{"compound": "PtFe4Nb", "space_group": "F-43m, #216", "method": "r²SCAN", "volume [Å³ per atom]": 13.1}
{"compound": "CrTeSe", "space_group": "P2_1/m, #11", "method": "r2SCAN+rVV10", "magnetic moment [μB per atom]": 0.84}
{"compound": "Sc3Se2S2", "space_group": "C2/m, #12", "method": "r²SCAN", "mean Bader charge (Sc) [e]": 1.77, "mean Bader charge (Se) [e]": -1.33, "mean Bader charge (S) [e]": -1.32}
{"compound": "Cu2MgLa", "space_group": "P6_3/mmc, #194", "method": "r²SCAN", "quadrupole coupling size (Mg) [MHz]": 13.0, "highest NQR line (Mg) [MHz]": 3.90, "field gradient Vzz (Cu) [×10²¹ V/m²]": 5.39, "field gradient's asymmetry (Cu)": 0.00, "quadrupole coupling size (Cu) [MHz]": 28.6, "highest NQR line (Cu) [MHz]": 14.3}
{"compound": "Hf2CoAs2", "space_group": "P63/mmc", "method": "r²SCAN", "calculated band gap [eV]": 0.00}
{"compound": "Ir2NpP2", "space_group": "P4/nmm, #129", "method": "r²SCAN", "resistivity times mean free path along worst axis [×10⁻¹⁶ Ω m²]": 59.3}
{"compound": "Ga2Zr5Sb2", "space_group": "Cmce, #64", "method": "r²SCAN", "elastic constant (C11) [GPa]": 201, "elastic constant (C12) [GPa]": 64.2, "elastic constant (C13) [GPa]": 63.3, "elastic constant (C22) [GPa]": 206, "elastic constant (C23) [GPa]": 62.9, "elastic constant (C33) [GPa]": 204}
{"compound": "TiSrSi2O7", "space_group": "C2, #5", "method": "r²SCAN", "volume [Å³ per atom]": 11.9}
{"compound": "TiAl", "space_group": "I41/amd", "method": "r²SCAN", "field gradient Vzz (Ti) [×10²¹ V/m²]": -4.15, "field gradient's asymmetry (Ti)": 0.00, "quadrupole coupling size (Ti) [MHz]": 24.8, "highest NQR line (Ti) [MHz]": 5.31, "field gradient Vzz (Al) [×10²¹ V/m²]": 1.83, "field gradient's asymmetry (Al)": 0.00}
{"compound": "HfMo2O8", "space_group": "P-31c", "method": "HSE06", "calculated band gap [eV]": 4.67}
{"compound": "AuRh8B5", "space_group": "C2/m, #12", "method": "r²SCAN", "volume [Å³ per atom]": 11.8}
{"compound": "HgBiKBr6", "space_group": "P312, #149", "method": "r2SCAN+rVV10", "distance to the next valence band [eV]": 0.01}